Computed values

Formula & Space group & Theory & Result \\
\hline
monoclinic OsTl2K2O6 & C2/m, No. 12 & r2SCAN & r2SCAN gap without SOC 0.67 eV \\
Pd2Au2In & C2/m & r2SCAN & ρλ figure of merit along the worst transport axis 11.0 ×10⁻¹⁶ Ω m² \\
monoclinic CrFeTlF6 & Cc, No. 9 & r2SCAN+U & separation of the two highest valence bands in the VBM spin channel 0.00 eV; energy separation between the spin-up and spin-down valence-band maxima 1.24 eV \\
orthorhombic USr2Se4 & Pbam, No. 55 & r2SCAN+rVV10 & density-of-states mass of conduction electrons 3.9 m_0; effective density of states for electrons at T = 300 K 1.9e+20 per cm³; energy difference from the first conduction band to the next with the same spin 0.18 eV; m_h* 2.5 m_0; effective hole mass for density of states calculations 3.8 m_0; hole effective density of states (Nv) at 300 K 1.9e+20 per cm³ \\
CdIBr & P3m1 & r2SCAN + SOC & hole-band spin splitting 0.00 meV; conduction-band spin splitting Δ_c 0.00 meV; spin-splitting strength α in the conduction band 0.22 eV Å \\
tetragonal InTi2HfB & P4/mmm, No. 123 & r2SCAN & avg. Bader charge (Hf) 1.34 e; avg. Bader charge (Ti) 1.26 e; avg. Bader charge (In) -1.47 e; avg. Bader charge (B) -2.40 e \\
tetragonal GaZn2BaSi & I4mm, No. 107 & r2SCAN & ω_p 4.48 eV; Fermi-surface rms average of v_F 7.04 ×10⁵ m/s; bulk resistivity × electron mean free path 18.4 ×10⁻¹⁶ Ω m²; min. plasma freq. 3.67 eV; ħω_p (max) 4.83 eV; ρ_0λ along the best axis 16.8 ×10⁻¹⁶ Ω m² \\
hexagonal Pb3CdCa5 & P63/mcm, No. 193 & r2SCAN & ω_p 2.63 eV; Fermi-surface rms average of v_F 3.42 ×10⁵ m/s; bulk resistivity × electron mean free path 26.2 ×10⁻¹⁶ Ω m²; min. plasma freq. 2.01 eV; ħω_p (max) 3.57 eV; ρ_0λ along the best axis 15.2 ×10⁻¹⁶ Ω m² \\
rhombohedral MoAlIn2O6 & R3, No. 146 & r2SCAN+U & incompressibility 196 GPa \\
monoclinic Cu2RhNi2 & C2/m, No. 12 & r2SCAN & J_s 0.40 T; P(E_F) -67 % \\
ScNiAuIn & F-43m & r2SCAN & reflectance at a wavelength of 450 nm 39 %; reflectance at a wavelength of 550 nm 45 %; reflectance at a wavelength of 633 nm 54 %; reflectance at a wavelength of 650 nm 56 % \\
orthorhombic AlInCl4 & Pnma, No. 62 & r2SCAN+rVV10 & closest Al–Cl contact distance 2.14 Å; closest In–Cl contact distance 3.14 Å \\